First-principles data

Q: What does r²SCAN give for Th3P4-type Ti3N4 (temperature: 300, carriers: electrons, doping: 19)?
A: The effective polar phonon energy is 68 meV and the longitudinal modulus used as AMSET input is 198 GPa.

Q: What does phonons at Γ and the response to a field (r2SCAN) give for orthorhombic SnWO4 (temperature: 900, bands: hse06, carriers: electrons, doping: 19)?
A: The effective polar phonon energy is 54 meV.

Q: What does phonons at Γ and the response to a field (r2SCAN) give for CsBiUO6 (#74) (temperature: 900, bands: hse06, carriers: electrons, doping: 19)?
A: The effective polar phonon energy is 26 meV.

Q: What does r²SCAN give for tialite (Al2TiO5) (temperature: 300, carriers: holes, doping: 19)?
A: The effective polar phonon energy is 90 meV and the longitudinal modulus used as AMSET input is 342 GPa.

Task: estimate the phonons at Γ and the response to a field (r2SCAN+U) result for 2H-BaNiO3 (temperature: 600, bands: hse06, carriers: electrons, doping: 19).
Answer: effective polar phonon energy 30 meV

Q: What does phonons at Γ and the response to a field (r2SCAN+rVV10) give for BiThNSe2 (#129) (temperature: 600, bands: hse06, carriers: holes, doping: 19)?
A: The effective polar phonon energy is 21 meV.

Task: estimate the phonons at Γ and the response to a field (r2SCAN+rVV10) result for Tl3InTeSe3 (#8) (temperature: 600, bands: hse06, carriers: electrons, doping: 19).
Answer: effective polar phonon energy 11 meV

Task: estimate the r²SCAN result for SrTi2O5 (#63) (temperature: 300, carriers: holes, doping: 19).
Answer: effective polar phonon energy 77 meV and longitudinal modulus used as AMSET input 222 GPa

Task: estimate the r²SCAN result for Sc2TiO5 (#63) (temperature: 300, carriers: holes, doping: 19).
Answer: effective polar phonon energy 78 meV and longitudinal modulus used as AMSET input 269 GPa